Formula & Space group & Case & Method & Remark & Result \\
\hline
ZrSn2PtSe8 & P2/m & sheet, 1 layer & LDA & - & valence band maximum below the vacuum level 5.89 eV \\
Zr4C3N & Pm-3m & - & rVV10 & - & calculated band-gap energy 0.00 eV \\
MgZnSi2O6 & R3 & - & PBE & - & conduction-band effective mass 0.36 m_0 \\
rhombohedral Ni1 Ru1 & R-3m & (10-10) surface plane, 3.7-Å-thick slab & PBEsol & - & E_vac − E_F 4.83 eV \\
orthorhombic Hf3 N4 Zr1 & Imm2 & (100) surface plane, 7.9-Å-thick slab & r2SCAN+rVV10 & doubtful: it includes the strain energy of another functional's geometry & γ_surf 2.94 J/m2 \\
Al4PAs2Sb & R3m & (11-20) surface, 4.1 Å film & r2SCAN & - & calculated lowest direct bandgap 2.229 eV \\
cubic Hg1 Pt3 & Pm-3m & - & PBEsol & - & DOS near E_F (about ±0.2 eV) 0.991 states/eV per atom; average v_F 3.857 10⁵ m/s \\
fluorite-type Al2Cu & Fm-3m & - & PBE & - & DOS near E_F (about ±0.2 eV) 0.282 states/eV per atom; average v_F 11.40 10⁵ m/s \\
monoclinic Pt2 Se6 Sn1 & C2/m & two-dimensional (2D) nanosheet, 2-layer & PBE+D3(BJ) & - & cleavage energy E_cl 0.48 J/m2 \\
tetragonal Ge1 Hf1 O8 Ti1 Zr1 & I-4 & substitutional bismuth impurity at the hafnium site, 1 out of 4 & r2SCAN & - & calculated width of the largest electronic gap close to E_F 2.482 eV; calculated electronic gap between occupied and empty levels 0.000 eV \\
La1 Sb1 Te1 & - & (100)-oriented film, around 9 Å in thickness, indices relative to the ordered structure's axes & PBEsol & - & a-axis length 4.362 Å; cell length b 9.477 Å; average nearest-neighbor distance 3.036 Å; distance between the outermost atomic planes 7.157 Å \\
Br1 Cl3 N4 Zr4 & - & two-dimensional (2D) nanosheet & r2SCAN & - & a-axis length 7.120 Å; cell length b 8.247 Å; average nearest-neighbor distance 2.314 Å; distance between the outermost atomic planes 5.821 Å; mean bond length at the Br site for 2-fold coordination 2.763 Å \\
In6AlGaP2Sb6 & Imm2 & - & PBEsol & - & heat of formation -0.09 eV per atom \\
orthorhombic N2 Ta1 W1 & Pmm2 & substitutional oxygen impurity at the nitrogen site (site 2 of 6), with 16.7% oxygen & PBEsol & - & a-axis length 2.899 Å; cell length b 2.871 Å; c 15.02 Å; ⟨d⟩ from the doped site to its 6 NNs 2.256 Å; ΔV/V (per-atom volumes) 0.734 % \\
orthorhombic Ni2 Ru1 Si6 & Immm & (001) surface plane, 11.6-Å-thick slab & r2SCAN & - & E_vac − E_F 5.11 eV \\
trigonal Al3 Ga2 In1 Sb6 & P31m & (10-10) surface plane, 13.3-Å-thick slab & PBE & - & valence band maximum below the vacuum level 4.79 eV \\
YCI & C2/m & sheet, 2 layers & PBE+D3(BJ) & - & cleavage energy E_cl 0.29 J/m2 \\
orthorhombic MgGeN2 & Pna21 & neutral N vacancy (site 1 of 2), 32-atom cell, from the pure elements & PET-OMat-S (machine-learned potential) & - & E_form 2.75 eV \\
tetragonal Hf1 O6 Sn1 Sr2 & I4/m & (100) surface plane, 5.6-Å-thick slab & RPBE & - & valence band maximum below the vacuum level 4.84 eV \\
monoclinic Ge1 Ni1 Pt1 Si1 & P21/m & (010) surface plane, 5.3-Å-thick slab & PET-OMat-S (machine-learned potential) & - & γ_surf 1.31 J/m2 \\
4H diamond (C) & - & (0001) surface plane, film thickness: 16.5 Å, termination: H & HSEsol & - & valence band maximum below the vacuum level 3.92 eV \\
InGaSSe & R3m & sheet, 2 layers & PBE+D3(BJ) & - & conduction-band effective mass 0.16 m_0 \\
β-Sn3N4 & - & - & SevenNet-0 (machine-learned potential) & - & volume 17.4 Å³/atom \\
tetragonal Al1 Ga2 P3 & I-4m2 & (100) surface plane, 3.9-Å-thick slab & PET-MAD-S 1.6+D3(BJ) (machine-learned potential) & - & γ_surf 0.89 J/m2 \\
tetragonal Al1 Co1 Fe2 & P4/mmm & - & PBE & - & DOS near E_F (about ±0.4 eV) 0.854 states/eV per atom; spin polarization around the Fermi energy -55.98 %; maximum local spin moment 2.443 μB \\
rutile VO2 & P42/mnm & Bi substituting for V, under +2.4% of biaxial strain in the (001) plane, 25% Bi & PBE & - & DOS near E_F (about ±0.4 eV) 0.426 states/eV per atom; spin polarization around the Fermi energy 81.12 %; net magnetic moment of the simulation cell (spin only) 2.02 μB; maximum local spin moment 0.893 μB \\
InAl2 & P-3m1 & (10-10) surface, 8.0 Å film & PBE & - & E_vac − E_F 3.98 eV \\
triclinic Al1 Ga3 Li4 O8 & P1 & - & r2SCAN & - & heat of formation -2.44 eV per atom \\
monoclinic Al4 As3 P1 & Cm & (010) surface plane, 6.0-Å-thick slab & PBEsol & - & γ_surf 0.82 J/m2 \\
tetragonal Co1 Hf1 Ni1 Si2 & I-4m2 & (100) surface plane, 5.6-Å-thick slab & PET-OMat-S (machine-learned potential) & - & γ_surf 2.23 J/m2 \\
orthorhombic Al1 As1 In3 Sb3 & Amm2 & - & PBE0 & doubtful: it includes the strain energy of another functional's geometry & ΔE_mix vs. Amm2 Al4AsSb3 and Amm2 In4AsSb3 28.20 meV/atom \\
B1 CdO & - & - & LDA & - & DOS near E_F (about ±0.4 eV) 0.287 states/eV per atom; polycrystalline shear modulus in the Voigt-Reuss-Hill approximation 59.23 GPa; E_Hill 158.7 GPa; elastic stiffness constant C11 260.5 GPa; elastic stiffness constant C12 117.8 GPa; elastic stiffness constant C44 52.30 GPa \\